Calculated properties

According to DFT-HSE06, a Sr–Nb defect pair (SrHf–NbHf) in baddeleyite-type hafnia (ground-state configuration in each charge state) (remark: not checked against measurements) has a double acceptor level (-1/-2) above Ev of 4.27 eV, a shift per unit pressure of the (-1/-2) defect level measured from the valence band edge, ET − EV of 14 meV/GPa and a pressure coefficient of EC − ε(-1/-2) of -14 meV/GPa. According to r2SCAN+rVV10, the reaction O-SiH2(NEt2)* + NH2 → O-SiH2(NEtCHMe)* + NH3 (hydrogen abstraction by a radical; following O-H* + SiH2(NEt2)2 → O-SiH2(NEt2)* + HNEt2; the grafted Si is bonded to one O of the surface) on α-cristobalite SiO2(101) with 4.9 single silanols per nm² (1.63 nm² cell) (remark: not checked against measurements; depends by tenths of an eV on whether the radical is hydrogen-bonded; depends on whether the radical takes a hydrogen bond) has an activation energy from the adsorbed state of 0.32 eV.